Simulation summary

1. CsMnCl3 (R-3m): r²SCAN+U+rVV10 compression modulus 25 GPa
2. Au9Si2O8(NO3) (P1): r²SCAN shear modulus μ 13 GPa, elastic modulus (E) 34 GPa
3. Tl2Pt2O7 pyrochlore(1 1 1): r²SCAN (remark: may be polar) γ_surf 1.56 J m-2
4. LaVGe3 (P63/mmc): r²SCAN largest local moment 1.59 μ_B, μ_0M 0.00 T, magnitude of the spin polarization at the Fermi level 0.00 %, energy change from FM to the most stable non-FM ordering -140 meV per magnetic atom
5. rock salt TiN (Fm-3m): r²SCAN+rVV10 elongation of the equilibrium morphology 1, flatness of the equilibrium crystal habit 1, Wulff-shape surface energy Σγ_hkl A_hkl/ΣA_hkl 1.821 J m-2, formation energy at a particle size of 5 nm -1.865 eV per atom
6. Na2CN2 (C2/m): r²SCAN compression modulus 48 GPa
7. SrBiFeTiO6 (R3): r²SCAN+U+rVV10 net magnetization 0.00 μB/atom
8. NiCu5 (P-3m1): r²SCAN (remark: the magnetic order is undecided) largest local moment 0.37 μ_B, μ_0M 0.00 T, magnitude of the spin polarization at the Fermi level 0.00 %, energy change from FM to the most stable non-FM ordering -1 meV per magnetic atom
9. Bi4Ge3O12 (I-43d): r²SCAN+rVV10 ΔE_f -1.65 eV per atom
10. Sc3RhZn2 (Cmmm): r²SCAN net magnetization 0.00 μB/atom
11. Sc5Si3(0001) (P63/mcm): PBEsol work function φ 2.78 eV
12. CdZr3N4 (I4/mmm): r²SCAN compression modulus 233 GPa